Calculated properties

With r2SCAN ΔSCF on r2SCAN+rVV10 geometries, we obtain for a surface Si atom (bonded to 3 N, and to Br of the adsorbate; 0.2 Å below the adsorbate-free surface's top heavy atom) beside reacted HBr (split into Br (on Si) and H (on N)) on pristine (0001) facet of β-phase Si<sub>3</sub>N<sub>4</sub> (coverage 0.67 per nm²) (remark: its lab check passed, but had no case like this; the surface is metastable, as it has a lower form; other products may be lower) a Si 2p3/2 core-electron binding energy (CEBE) from the adsorbate-free substrate's vacuum level on a scale anchored to one measured line of 107.60 eV, a Si 2p3/2 core-level shift with respect to the substrate line of 0.79 eV, a Si 2p3/2 CLS in the initial-state approximation, relative to the substrate peak of 0.77 eV and a relaxation contribution to the Si 2p3/2 chemical shift with respect to the substrate peak of 0.02 eV.

Calculations on the gas-phase dissociative ionization e⁻ + MoCl4(NCMe) → MoCl4⁺ + MeCN + 2 e⁻ (NCMe: acetonitrile) with ωB97M-V//ωB97X-D3(BJ) (remark: not checked against measurements) yield a thermochemical reaction threshold ΔE(0 K) of 9.79 eV.

With r2SCAN meta-GGA, we obtain for an O atom (bonded to 1 In, 1 Ga and 1 Zn at 1.83 to 2.14 Å) in amorphous InGaZnO4 (defect-free, quenched sample 8) (remark: such values missed their lab check; a learned potential made the glass) a NQCC C_Q for ¹⁷O of 4.71 MHz and an asymmetry parameter of the nuclear quadrupole interaction of 0.47.

With r2SCAN+rVV10, we obtain for SrTiO<sub>3</sub> perovskite with 1 Ti on Sr sites and 1 strontium vacancy per 8 f.u. (lowest arrangement found, stress-free, space group P1, pseudocubic axes a ≤ b ≤ c) (remark: not checked against measurements; functionals give different space groups; omits the quantum motion that keeps real SrTiO3 non-polar; includes local shifts around the defects) an average a-axis polar displacement of titanium atoms of 0.011 angstrom, an average b-axis polar displacement of titanium atoms of 0.070 angstrom and an average polar displacement of Ti along c of 0.300 angstrom.

Calculations on the gas-phase reaction CH3N(CH3)CH2CHCH2 → HN(CH3)2 + CH2CCH2 with r2SCAN+rVV10//PBE0-D3(BJ) (remark: not checked against measurements) yield an enthalpy of reaction at 298 K of 114.4 kJ mol⁻¹.

Calculations on an O atom (bonded to 2 In and 2 Ga at 2.01 to 2.19 Å) in a-In–Ga–Zn–O with cation ratio In:Ga:Zn = 3:1:1 (defect-free, quenched sample 1) with r2SCAN meta-GGA (remark: such values missed their lab check; a learned potential made the glass) yield a NQCC C_Q for ¹⁷O of -0.78 MHz and an asymmetry parameter of the nuclear quadrupole interaction of 0.46.

With HSE06 ΔSCF on r2SCAN+rVV10 geometries, we obtain for a C atom (bonded to H, 2 C and Mg; one of 5 alike) of intact adsorbed MgCp2 on hydroxylated α-Al2O3(0001), with 15.3 bridging OH per nm² (coverage 0.73 per nm²) (remark: not checked against measurements; partly dissociated, with a bond stretched by over 18%) a ΔE<sub>B</sub>(C 1s) relative to C bound to H, 2 C and Mg in the free Mg(C5H5)2 molecule of -2.19 eV.

Calculations on the reaction SiH(NMe2)3 → Si(NMe2)3* + H* (SiH(NMe2)3 = tris(dimethylamino)silane) at a full inhibitor layer of aniline (bound by aniline → C6H6N* + ½ H2; 1.9 per nm²), less one molecule per cell, on bare Ru(0001) surface (1.57 nm² cell, gas at 10 Pa) with transition-state theory on r2SCAN+rVV10 (remark: not checked against measurements; an upper limit; with estimated vibrations) yield a log10(r<sub>net</sub> / s⁻¹) per site at 150 °C, competing reactions neglected of 4.3, a log10(r<sub>net</sub> / s⁻¹) per site at 250 °C, competing reactions neglected of 4.3 and a log10(r<sub>net</sub> / s⁻¹) per site at 350 °C, competing reactions neglected of 4.2.

With rev-vdW-DF2//r2SCAN+rVV10, we obtain for the reaction O-[C4H12NSi]* + MoO2Cl2 → O-MoOCl2(O[C4H12NSi])* at a full inhibitor layer of bis(dimethylamino)dimethylsilane (bound by SiMe2(NMe2)2 + H* → SiC4H12N* + C2H7N; 2.3 per nm²) on hydroxylated m-ZrO<sub>2</sub>(-111) with 4.5 bridging OH/nm² (1.33 nm² cell) (remark: not checked against measurements; the reference layer relaxed to a lower form; the top may be a constrained point on the way into the layer) an E<sub>TS</sub> − E(separated reactants) of 1.68 eV.

Calculations on the gas-phase reaction W((CH3)3CN)2(N(CH3)2)2 → W((CH3)3CN)2(CH3NCH2) + HN(CH3)2 with ωB97M-V//PBE0-D3(BJ) (remark: not checked against measurements; a species has a lower, rearranged form) yield an enthalpy of reaction at 298 K of 270.0 kJ mol⁻¹.

With ωB97M-V//PBE0-D3(BJ), we obtain for the gas-phase reaction AlMe2Cl(PMe3) → AlMe2Cl + PMe3 (remark: this method missed its lab check) an enthalpy of bond dissociation at 298 K of 100.7 kJ mol⁻¹, a free energy change ΔG for the reaction at 298 K, 1 bar of 52 kJ mol⁻¹, a free energy change ΔG for the reaction at 500 K, 1 bar of 18 kJ mol⁻¹ and a free energy change ΔG for the reaction at 700 K, 1 bar of -15 kJ mol⁻¹.

With PBE0-D3(BJ)/SMD//B3LYP-D4 with no outer waters and a literature proton hydration energy, we obtain for the ionization equilibrium [Cu(C<sub>2</sub>HO<sub>4</sub>)(H<sub>2</sub>O)<sub>5</sub>]⁺ ⇌ H⁺ + [Cu(C<sub>2</sub>O<sub>4</sub>)(H<sub>2</sub>O)<sub>4</sub>] + H<sub>2</sub>O in aqueous media (ligand, in any protonation state: oxalate) (remark: the same calculation in ωB97M-V/SMD missed its lab check; the method's mean absolute error on like measurements is 4.1 log units) an acid dissociation exponent at 25 °C of -3.4.

With transition-state theory on rev-vdW-DF2//r2SCAN+rVV10, we obtain for (cyclopentadienyl)tris(dimethylamido)hafnium adsorbed on a full inhibitor layer of methanethiol (bound by MeSH + OH* → CH3S* + H2O; 3.3 per nm²) on amorphous HfO<sub>2</sub> with 6.7×10¹⁴ OH/cm² (1.19 nm² cell, gas at 10 Pa) (remark: not checked against measurements; one patch of a glass that a learned potential made; with estimated vibrations) a log10 θ<sub>mol</sub>,eq (fractional, non-reactive) at 250 °C of -7.6.

With harmonic transition-state theory on r2SCAN+rVV10//rev-vdW-DF2, we obtain for the surface reaction PF<sub>2</sub>_ads → PF_ads + F_ads on IrAl(110), Al/Ir termination (remark: the same calculation in rev-vdW-DF2 missed its lab check on barriers; an adsorbate has partly split; the saddle has no imaginary mode on a rigid slab; an earlier saddle may be higher) a log10(k<sub>rev</sub>/s⁻¹) at 300 °C, per site at unit coverages of 12.2.

Calculations on a surface Ga atom (bonded to 5 O and F; 2.9 Å below the surface's top heavy atom; one of 4 alike) of fluorinated β-Ga2O3(010), with 2.9 terminal F and 8.7 bridging F per nm² with PBEsol ΔSCF on r2SCAN+rVV10 geometries (remark: its lab check passed, but had no case like this; the surface is metastable, as it has a lower form; its calibration, in a metal, may not carry over) yield a Ga 2p3/2 binding energy (referenced to the vacuum level, calibrated to one measured line) of 1124.40 eV.

Calculations on missing O atom with 2 H atoms added, near the boundary of amorphous Al<sub>2</sub>O<sub>3</sub> on amorphous InGaZnO<sub>4</sub> (1.5 Å into the amorphous InGaZnO4 from interface 1) with HSE06 hybrid DFT (remark: one site in one model; a nearby site is lower; a lower state of another sort isn't counted; a lower structure may be missing; the passivant doesn't stay bonded at the defect; includes a wider rearrangement of the stack; not checked against measurements) yield a passivation reaction energy referenced to H<sub>2</sub> molecules, with the Fermi level at mid-gap of amorphous InGaZnO<sub>4</sub> (negative = exothermic) of -3.65 eV.

Calculations on an O atom (bonded to 2 Ga and 1 Zn; 3.53 Å from the defect) at an O vacancy (charge +2; the missing O was bonded to 2 Ga and 1 Zn; nearest metals Ga at 2.3 Å, Zn at 2.7 Å, Ga at 3.2 Å, Ga at 3.4 Å and Zn at 3.5 Å) in a-In–Ga–Zn–O with cation ratio In:Ga:Zn = 1:3:2 with r2SCAN meta-GGA (remark: such values missed their lab check; a learned potential made the glass) yield a NQCC C_Q for ¹⁷O of 5.20 MHz and an asymmetry parameter of the nuclear quadrupole interaction of 0.37.

With rev-vdW-DF2, we obtain for NiO(CH<sub>2</sub>CHCH<sub>2</sub>)/Ni(111) (remark: this method missed its lab check) a formation energy w.r.t. Ni(s) + CH<sub>4</sub>(g) + H<sub>2</sub>O(g) + H<sub>2</sub>(g) of 2.80 eV.

Calculations on an extra Mo atom in amorphous Cu50Ta50 (relaxed from the largest voids, mean over sites) with r2SCAN meta-GGA (remark: a learned potential made the glass) yield a net atomic charge of Mo from Bader analysis, saddle point of the easiest hop of -0.09 e, a QTAIM atomic volume of Mo at the saddle point of the hop with the smallest migration barrier of 16.6 Å^3, a μ(Mo) at the saddle point, lowest-barrier hop of 0.0 Bohr magnetons and a nearest-neighbour distance of Mo at the saddle point of the lowest-barrier hop of 2.45 angstrom.

With r2SCAN+rVV10, we obtain for Hf<sub>0.5</sub>Zr<sub>0.5</sub>O<sub>2</sub>:Ce (Pca2₁, Ce on 6.25% of cation sites) (stress-free, one quasi-random Hf15Zr15Ce2O64 cell, uniform polarization reversal with oxygen crossing the cation planes, through Pbcm) a saddle-point volume per cation site of 33.17 Å^3 and a computed energy gap (at the transition state) of 2.4 eV.

Calculations on V_O in a-In-Ga-Zn-O (In:Ga:Zn = 3:2:1) (174-atom sample no. 5, Fermi level at the conduction band minimum, against ½O2) with HISS (remark: a learned potential made the glass; not checked against measurements) yield an E<sub>f</sub> at the most stable site (q = +2) of 3.28 eV and an E<sub>f</sub> at the most stable site (q = 0) of 2.73 eV.

With rev-vdW-DF2, we obtain for Ti(CH3C(CH2)CH3)I3 adsorbed on Al-terminated Al3Ti(110) (remark: some starts fell apart, so it may be short-lived) a max. Ti-I bond length (adsorbate) of 2.96 angstrom.

Calculations on a nitrogen interstitial in ordered Hf<sub>0.5</sub>Zr<sub>0.5</sub>O<sub>2</sub> (P-1) (an ordered alloy, with the pure elements as reservoirs) with r2SCAN with HSE06 band edges (remark: a lower state may be missing; not checked against measurements) yield a ΔH<sub>f</sub> (E<sub>F</sub> = E<sub>VBM</sub> + E<sub>g</sub>/2) of 4.32 eV and a stable charge state q at midgap E<sub>F</sub> of -1 e.

With r2SCAN + SOC, we obtain for Lu4Rh7Ge6 (Im-3m) (r2SCAN structure) a ballistic conductance per unit area across the (001) plane of 0.308 ×10¹⁵ S/m², a ballistic conductance per unit area across the (110) plane of 0.324 ×10¹⁵ S/m² and a ballistic conductance per unit area across the (111) plane of 0.327 ×10¹⁵ S/m².